First-principles data

gallium nitride, Mo_Ga, defect charge +1, spin magnetic moment 2 μ_B; HSE06 (partly with r2SCAN force constants) + T-matrix (remark: not checked against measurements; the defect's scattering is probably a little low; a weak resonance can come from the cell's size; leaves out scattering by the defect's spin or reorientation; from a small supercell, whose images affect the defect strongly); resonant frequency of phonon–defect scattering 3.2 THz
monoclinic IGZO (space group No. 10), N_O, Ga/Zn row ordering, q = +4, point group C1; PBEsol at r2SCAN's lattice (remark: further local modes may be missing); ⟨d(N–O)⟩ over 2 O neighbors of the defect N 1.360 angstrom
O vacancy near the interface of SiO₂ on Si₃N₄, a-SiO₂ side, 2.6 Å from interface 2, site with 2 Si nearest neighbors; HISS (remark: one site in one model; a metastable level in HSE06; not converged with the cell's size; the same calculation in HSE06 missed its lab check); (+2/+1) charge transition level above the VBM of amorphous Si₃N₄ 1.69 eV
*SiH₂N(C(CH₃)(NCH₃))(CH₃) dissociation to *Me-amd + *SiH₂ on the Si termination of IrSi(011) (unit cell with b < a < c), Me-amd: N,N'-dimethylacetamidinate; RPBE//rev-vdW-DF2; forward barrier E_a,fwd, referenced to the adsorbed reactant 0.88 eV
the aqueous equilibrium [Ge(OH)5]⁻ + C2H5NO2 ⇌ [Ge(C2H4NO2)(OH)4]⁻ + H2O, ligand, in any protonation state: glycinate; r2SCAN-D4/SMD//B3LYP-D4 with no outer waters (remark: not checked against measurements, and ωB97M-V/SMD's mean absolute error on binding constants is 8.1 log units); log10 equilibrium constant (25 °C) 3.4
polar orthorhombic (Pca21) HfO₂, film orientation (111), +1% biaxial strain, lowest unconstrained path located for switching 32 formula units; HSE06 on r2SCAN+rVV10 geometries; calculated band gap (at the transition state) 6.12 eV
the reaction CH3C(C)CH* → CH3CC* + CH* on Al/Co-terminated CoAl(110); RPBE//rev-vdW-DF2; forward barrier E_a,fwd, referenced to the adsorbed reactant 0.62 eV
O(2×2)/Ru(0001) surface with hcp-site O at 1/4 ML coverage, C atom (bonded to O and Ru, and to 3 Ru of the surface; one of 3 alike) of intact adsorbed tricarbonyl(1,3-cyclohexadiene)ruthenium, adsorption density 0.99 nm⁻²; r2SCAN ΔSCF on r2SCAN+rVV10 geometries (remark: not checked against measurements); core-level C 1s binding-energy shift (relative to C bonded to O and Ru in gaseous Ru(chd)(CO)3, after adding the adsorbate-free surface's work function) -2.35 eV; initial-state part of the C 1s shift (relative to C bonded to O and Ru in gaseous Ru(chd)(CO)3, after adding the adsorbate-free surface's work function) 0.78 eV; final-state (screening) part of the C 1s shift (relative to C bonded to O and Ru in gaseous Ru(chd)(CO)3, after adding the adsorbate-free surface's work function) -3.13 eV